Calculated properties

Sc$_{5}$Co in C2/m | HSE06 hybrid DFT (remark: doubtful: it includes the strain energy of another functional's geometry) | energy of formation: -0.03 eV/atom
Cs$_{2}$Sb in Pnma | N12 (remark: doubtful: it includes the strain energy of another functional's geometry) | energy of formation: -0.27 eV/atom
RbNbCl$_{6}$ in R$\bar{3}$ | PET-OMAD-S (machine-learned potential) | energy of formation: -1.52 eV/atom
MgRh$_{2}$Al in P4/mmm | r²SCAN+SOC | energy of formation: -0.89 eV/atom